Calculated properties

CsCl-type NiMn (+1.5% [111] uniaxial strain) was studied in MEAM (force field), where its frequency of the lowest Γ-point optical mode (negative values denote imaginary frequencies) equals 295.9 cm-1.
trigonal NbWSSe3 in P3m1 (at a pressure of 4 GPa) was studied in r²SCAN+D3(BJ), where its frequency of the lowest Γ-point optical mode (negative values denote imaginary frequencies) equals 31.61 cm-1.